Simulation summary

r2SCAN gives an O atom (bonded to 1 In and 3 Zn; 2.73 Å from the defect) at an O vacancy holding two H (charge 0; as two H on metals; the missing O was bonded to 2 In and 2 Zn; nearest metals In at 2.1 Å, Zn at 2.2 Å, Zn at 2.3 Å, In at 2.3 Å and Zn at 3.3 Å) in non-crystalline In-Zn oxide of metal composition In:Zn = 2:1 (remark: such values missed their lab check; a learned potential made the glass) a quadrupole coupling C_Q of ¹⁷O of -0.86 MHz and a field-gradient asymmetry η of 0.08.
r2SCAN gives an O atom (bonded to 2 In and 1 Ga; 2.90 Å from the defect) at interstitial H (charge -1; as H on metal; nearest metals In at 1.8 Å, In at 2.0 Å, Ga at 3.0 Å, Ga at 3.0 Å and In at 3.1 Å) in amorphous InGaZnO4 (remark: such values missed their lab check; a learned potential made the glass; usually not the lowest form at this charge; includes a lasting rearrangement of the glass) a quadrupole coupling C_Q of ¹⁷O of 4.95 MHz and a field-gradient asymmetry η of 0.24.